DFT results

| crystal | symmetry | system | method | result |
|---|---|---|---|---|
| Sn2 Y1 Zn1 | P4/nmm, tetragonal | - | GGA-PBEsol | E_form -0.5 eV/atom |
| (10-10)-oriented Al3 Ge2 Mg3 Zn1 surface | P-62m, hexagonal | film thickness 17.5 Å | HSE | computed band gap Eg 0.0 eV |